Simulation summary

When NbMnAs (P-62m) is calculated with PBEsol (remark: not the ground state; doubtful: the cell's symmetry or starting geometry may have kept it from a lower structure), the lowest zone-centre optic mode frequency (negative when imaginary) is 98.22 1/cm.
When CoPd₂Zn (P4mm, #99) is calculated with MACE-MPA-0 (machine-learned potential), the lowest zone-centre optic mode frequency (negative when imaginary) is 99.77 1/cm.